First-principles data

Crystal & Space group & Case & Method & Remark & Result \\
\hline
Cu3P2Y & P-1 & neutral copper self-interstitial, periodic cell with 24 atoms & GGA-PBEsol & - & density of states N(E) averaged over approximately EF ± 0.4 eV 0.255 states/eV per atom \\
Au2BiIn2Sn & R3m & (11-20) surface plane, 6.9 Å thick film & GGA-PBEsol & doubtful & density of states N(E) averaged over approximately EF ± 0.2 eV 0.508 states/eV per atom \\